Computed values

At the r2SCAN+rVV10 level, TaNbO<sub>2</sub>Cl<sub>4</sub> [P-1] shows a lowest optical phonon frequency of 45 cm^-1 and a highest phonon frequency at Γ with the non-analytical term correction of 946 cm^-1. According to r2SCAN+D4, TeCl<sub>2</sub> [P2<sub>1</sub>/m] has a lowest optical phonon frequency of 23 cm^-1, a highest phonon frequency at Γ with the non-analytical term correction of 362 cm^-1, a combined spectral width of the hyperbolic regions of 209 cm^-1 and a wavenumber of the lowest infrared-active vibration of 23 cm^-1. At the r2SCAN level, LuPt2Zn3 [P6/mmm] shows a lowest optical phonon frequency of 63 cm^-1, an ω<sub>max</sub>(Γ) without LO-TO splitting of 269 cm^-1 and a vibrational frequency of Lu with all other atoms fixed of 88 cm^-1. According to r2SCAN+rVV10, Cs4BaI6 [C2/m] has a lowest optical phonon frequency of 23 cm^-1 and a highest phonon frequency of 114 cm^-1. According to r2SCAN+rVV10, Ag2BiInTe4 [I-42m] has a lowest optical phonon frequency of 16 cm^-1 and a highest phonon frequency at Γ with the non-analytical term correction of 168 cm^-1. At the r2SCAN+rVV10 level, K<sub>2</sub>PdSe<sub>2</sub> [Immm] shows a lowest optical phonon frequency of 66 cm^-1 and a highest phonon frequency at Γ with the non-analytical term correction of 248 cm^-1. At the r2SCAN+rVV10 level, Bi<sub>2</sub>GeSe<sub>4</sub> [R-3m] shows a lowest optical phonon frequency of 12 cm^-1 and a highest phonon frequency at Γ with the non-analytical term correction of 187 cm^-1. At the r2SCAN+rVV10 level, KZnAs [P6<sub>3</sub>/mmc] shows a lowest optical phonon frequency of 51 cm^-1, a highest phonon frequency at Γ with the non-analytical term correction of 272 cm^-1 and an in-phase vibration frequency of K and its periodic replicas of 116 cm^-1. According to r2SCAN+rVV10, Ra<sub>2</sub>LaI<sub>2</sub>Br<sub>5</sub> [P2<sub>1</sub>/m] has a lowest optical phonon frequency of 25 cm^-1 and a highest phonon frequency of 176 cm^-1. At the r2SCAN+rVV10 level, Bi<sub>2</sub>SnSe<sub>4</sub> [C2/m] shows a lowest optical phonon frequency of 49 cm^-1 and a highest phonon frequency at Γ with the non-analytical term correction of 168 cm^-1. At the r2SCAN+rVV10 level, Ba<sub>2</sub>SrI<sub>6</sub> [Immm] shows a lowest optical phonon frequency of 35 cm^-1 and a highest phonon frequency of 127 cm^-1. At the r2SCAN+rVV10 level, Cs<sub>3</sub>Sc<sub>2</sub>Cl<sub>9</sub> [R-3c] shows a lowest optical phonon frequency of 44 cm^-1 and a highest phonon frequency at Γ with the non-analytical term correction of 384 cm^-1. According to r2SCAN+rVV10, BiSn<sub>3</sub>Se<sub>4</sub>Br [Cm] has a lowest optical phonon frequency of 39 cm^-1 and a highest phonon frequency at Γ with the non-analytical term correction of 169 cm^-1. At the r2SCAN+rVV10 level, SnS<sub>2</sub> [Fd-3m] shows a lowest optical phonon frequency of 63 cm^-1 and a highest phonon frequency at Γ with the non-analytical term correction of 340 cm^-1. According to r2SCAN+rVV10, TlCuTe [Pnma] has a lowest optical phonon frequency of 24 cm^-1 and a highest phonon frequency at Γ with the non-analytical term correction of 146 cm^-1. At the r2SCAN+rVV10 level, Tl2SrI4 [I4/mmm] shows a lowest optical phonon frequency of 28 cm^-1 and a highest phonon frequency of 124 cm^-1. According to r2SCAN+rVV10, ZrCl4 [C2/m] has a lowest optical phonon frequency of 35 cm^-1 and a highest phonon frequency at Γ with the non-analytical term correction of 432 cm^-1. According to r2SCAN+rVV10, BiSeCl [Pnma] has a lowest optical phonon frequency of 14 cm^-1 and a highest phonon frequency at Γ with the non-analytical term correction of 231 cm^-1. At the r2SCAN+rVV10 level, La<sub>5</sub>As<sub>2</sub>O<sub>10</sub>(N<sub>3</sub>) [C2/m] shows a lowest optical phonon frequency of 83 cm^-1, a highest phonon frequency at Γ with the non-analytical term correction of 2191 cm^-1, a combined spectral width of the hyperbolic regions of 526 cm^-1 and a wavenumber of the lowest infrared-active vibration of 101 cm^-1. At the r2SCAN+rVV10 level, Ba2PdTe [R-3m] shows a lowest optical phonon frequency of 62 cm^-1 and a highest phonon frequency at Γ with the non-analytical term correction of 135 cm^-1. According to r2SCAN, type-I clathrate Ba<sub>4</sub>Si<sub>23</sub> has a lowest optical phonon frequency of 59 cm^-1, an ω<sub>max</sub>(Γ) without LO-TO splitting of 450 cm^-1 and an in-phase vibration frequency of Ba and its periodic replicas of 81 cm^-1. At the r2SCAN+rVV10 level, Rb<sub>2</sub>PtSe<sub>2</sub> [Immm] shows a lowest optical phonon frequency of 52 cm^-1, a highest phonon frequency at Γ with the non-analytical term correction of 230 cm^-1 and a combined spectral width of the hyperbolic regions of 65 cm^-1. At the r2SCAN+rVV10 level, Pb<sub>3</sub>Te<sub>2</sub>Se [P-3m1] shows a lowest optical phonon frequency of 36 cm^-1 and a highest phonon frequency at Γ with the non-analytical term correction of 138 cm^-1. According to r2SCAN+rVV10, KBSe<sub>2</sub> [C2/c] has a lowest optical phonon frequency of 9 cm^-1, a highest phonon frequency at Γ with the non-analytical term correction of 699 cm^-1 and an in-phase vibration frequency of K and its periodic replicas of 100 cm^-1. At the r2SCAN level, LaNi<sub>5</sub>Sb<sub>3</sub> [Pnma] shows a lowest optical phonon frequency of 30 cm^-1, an ω<sub>max</sub>(Γ) without LO-TO splitting of 263 cm^-1 and an in-phase vibration frequency of La and its periodic replicas of 113 cm^-1. At the r2SCAN+rVV10 level, LiLaSe2 [I41/amd] shows a lowest optical phonon frequency of 53 cm^-1, a highest phonon frequency at Γ with the non-analytical term correction of 259 cm^-1 and an in-phase vibration frequency of Li and its periodic replicas of 129 cm^-1. According to r2SCAN+rVV10, K<sub>2</sub>UO<sub>4</sub> [I4/mmm] has a lowest optical phonon frequency of 104 cm^-1, a highest phonon frequency at Γ with the non-analytical term correction of 786 cm^-1, a combined spectral width of the hyperbolic regions of 359 cm^-1 and a wavenumber of the lowest infrared-active vibration of 104 cm^-1. At the r2SCAN+rVV10 level, TaOCl3 [Immm] shows a lowest optical phonon frequency of 40 cm^-1 and a highest phonon frequency at Γ with the non-analytical term correction of 827 cm^-1. According to r2SCAN+rVV10, ScNiAs [F-43m] has a lowest optical phonon frequency of 215 cm^-1 and a highest phonon frequency at Γ with the non-analytical term correction of 295 cm^-1. At the r2SCAN+rVV10 level, demicheleite-(Cl) (BiSCl) [Pnma] shows a lowest optical phonon frequency of 28 cm^-1 and a highest phonon frequency at Γ with the non-analytical term correction of 305 cm^-1. According to r2SCAN+rVV10, SrTh<sub>2</sub>N<sub>2</sub>F<sub>4</sub> [I4/mmm] has a lowest optical phonon frequency of 79 cm^-1, a highest phonon frequency at Γ with the non-analytical term correction of 645 cm^-1 and a combined spectral width of the hyperbolic regions of 419 cm^-1. At the r2SCAN+rVV10 level, MoO3·H2O [P21/c] shows a lowest optical phonon frequency of 45 cm^-1 and a highest phonon frequency at Γ with the non-analytical term correction of 3596 cm^-1.